Simulation summary

Bi₂SSe₂, freestanding sheet, two layers, parallel, Se over Se
functional: HSE06+D3(BJ)
computed minimum direct energy gap: 1.298 eV

InGaS2, sheet, two layers, turned 180°, S over Ga
functional: PBE+D3
computed minimum direct energy gap: 1.426 eV

ZrS2, sheet, two layers, parallel, S over a deeper S
functional: SCAN
computed minimum direct energy gap: 1.991 eV

MoS₂, freestanding sheet, two layers, parallel, S over a hollow
functional: LDA
computed minimum direct energy gap: 1.697 eV

MoSe₂, freestanding sheet, two layers, parallel, Se over a hollow
functional: LDA
computed minimum direct energy gap: 1.557 eV

ordered In₀.₅Ga₀.₅Te, freestanding sheet, two layers, turned 180°, Te over a hollow
functional: HSE06@PBE
computed minimum direct energy gap: 1.363 eV

Ge2Sb2S5, sheet, two layers, parallel, S over a deeper S
functional: LDA
computed minimum direct energy gap: 0.490 eV

MoTe₂, freestanding sheet, two layers, turned 180°, Te over Mo
functional: HSE06@PBE
computed minimum direct energy gap: 1.464 eV

Bi₂SeTe₂, freestanding sheet, two layers, turned 180°, Te over Se
functional: PBE+D3(BJ)
computed minimum direct energy gap: 0.775 eV

BeSiCS, freestanding sheet, two layers, parallel, S over Be
functional: HSE06@PBE
computed minimum direct energy gap: 2.477 eV

WSSe, freestanding sheet, two layers, turned 180°, S over Se
functional: PBE+D3(BJ)
computed minimum direct energy gap: 1.165 eV

WO₂, freestanding sheet, two layers, turned 180°, O over a hollow
functional: LDA
computed minimum direct energy gap: 1.634 eV

WS₂, freestanding sheet, two layers, turned 180°, S over W
functional: HSE06
computed minimum direct energy gap: 2.387 eV

GaSe, freestanding sheet, two layers, turned 180°, Se over Ga
functional: HSE06@PBE
computed minimum direct energy gap: 2.312 eV

HgPbTe₂, freestanding sheet, two layers, turned 180°, Te over Te
functional: HSE06
remark: doubtful: the k-mesh, or the interpolation on it, may be too coarse
computed minimum direct energy gap: 0.863 eV

SnSiCS, sheet, two layers, parallel, Sn over S
functional: HSE03
remark: doubtful: the gap is so narrow that the bands may be crossed or inverted
computed minimum direct energy gap: 0.382 eV

ScSbSe₂Te, freestanding sheet, two layers, turned 180°, Te over Se
functional: PBE+D3(BJ)
remark: doubtful: the gap is so narrow that the bands may be crossed or inverted
computed minimum direct energy gap: 0.021 eV

WSeTe, freestanding sheet, two layers, turned 180°, Te over Se
functional: HSE06@PBE
computed minimum direct energy gap: 1.545 eV

PtSe₂, freestanding sheet, two layers, parallel, Se over a deeper Se
functional: PBE
computed minimum direct energy gap: 0.829 eV

InSe, sheet, two layers, turned 180°, Se over Se
functional: HSE06@PBE
computed minimum direct energy gap: 1.880 eV

AsSbSe₂Te, freestanding sheet, two layers, turned 180°, Se over Te
functional: r2SCAN+D3(BJ)
remark: doubtful
computed minimum direct energy gap: 0.701 eV

ordered GaTe₀.₅Se₀.₅, freestanding sheet
functional: LDA
computed minimum direct energy gap: 1.144 eV

SnSb₂Se₂Te₂, freestanding sheet, two layers, turned 180°, Te over Se
functional: HSE06@PBE
computed minimum direct energy gap: 0.377 eV

SnSSe, freestanding sheet, two layers, turned 180°, Se over Sn
functional: HSEsol
computed minimum direct energy gap: 1.770 eV